DFT results

- IrN2 (P21/c), -2.4% uniaxial strain along [010]: SevenNet-l3i5 (machine-learned potential) (remark: without LO-TO splitting) highest Γ-point phonon frequency 834 1/cm
- In2PAs (P3m1), on the lattice of In2PSb: DFT-PBEsol (remark: without LO-TO splitting) highest Γ-point phonon frequency 279 1/cm